{"formula": "Sr2ScBiO6", "sg": "P21/c", "case": "(010) surface, film thickness 11.6 Å", "xc": "GGA-PBEsol", "surface energy [J/m²]": 1.19}
{"formula": "SrBi2O4", "sg": "C2/m", "case": "As at the O position (As_O) (site 3 of 4), sublattice concentration 1/16", "xc": "DFT-LDA", "remark": "doubtful: it includes the strain energy of another functional's geometry", "substitution energy [eV]": 5.29}
{"formula": "Ti4CoAl3", "sg": "Cm", "xc": "r2SCAN+rVV10", "density of states within about 0.2 eV of the Fermi level [states/eV per atom]": 0.874}
{"formula": "Ga6As3P2Sb", "sg": "Cm", "xc": "r²SCAN", "formation energy [eV per atom]": -0.26}
{"formula": "Nb2Si3C5", "sg": "P3m1", "case": "Ge at the C position (Ge_C) (site 3 of 5), sublattice concentration 1/20", "xc": "HSE", "substitution energy [eV]": 3.08}
{"formula": "SrPt2Zn4", "sg": "P42/mnm", "case": "neutral Sr interstitial, 28-atom cell", "xc": "HSE03", "density of states within about 0.4 eV of the Fermi level [states/eV per atom]": 0.253}
{"formula": "CdSn4Se5", "sg": "I4/m", "case": "(100) surface, 9.3 Å film", "xc": "r²SCAN", "surface energy [J/m²]": 0.23}
{"formula": "TiAl3-type Pd3In", "case": "Re at the In position (Re_In), sublattice concentration 1/8", "xc": "r²SCAN", "density of states within about 0.4 eV of the Fermi level [states/eV per atom]": 0.532}
{"formula": "Hf2NiGe2", "sg": "C2/m", "xc": "MACE-MPA-0 (machine-learned potential)", "bulk modulus [GPa]": 149}
{"formula": "V3Rh7", "sg": "C2/m", "case": "(110) surface, film thickness 14.5 Å", "xc": "r2SCAN+rVV10", "surface energy [J/m²]": 3.14}
{"formula": "LaGaOSe2", "sg": "Pca21", "xc": "HSE", "calculated widest gap near the Fermi level [eV]": 2.617, "calculated gap between filled and empty levels [eV]": 2.617}
{"formula": "SrGaAlSe4", "sg": "P4/nbm", "case": "(101) surface, film thickness 12.0 Å", "xc": "HSE12", "ionization potential [eV]": 6.57}